orthorhombic CdP$_{2}$ | GGA-PBEsol | formation energy per atom: -0.11 eV per atom
Al$_{2}$MgSeS$_{3}$ in Cm | HSE | formation energy per atom: -1.25 eV per atom
InGeI$_{3}$ in Cmcm | GGA-PBEsol | formation energy per atom: -0.54 eV per atom
Al$_{4}$Ag$_{2}$La$_{3}$ in C2/m | r²SCAN | formation energy per atom: -0.46 eV per atom
TaHfCN in P3m1 | r²SCAN+D3(BJ) | formation energy per atom: -1.25 eV per atom
WLiNa$_{3}$O$_{5}$ in P$\bar{1}$ | GGA-PBEsol | formation energy per atom: -2.08 eV per atom
Sn$_{2}$HgZnCu$_{4}$Se$_{4}$Te$_{4}$ in Amm2 | HSE (remark: doubtful: it includes the strain energy of another functional's geometry) | formation energy per atom: -0.36 eV per atom
Sn$_{2}$InNi$_{8}$ in Immm | DFT-LDA (remark: doubtful: it includes the strain energy of another functional's geometry) | formation energy per atom: -0.13 eV per atom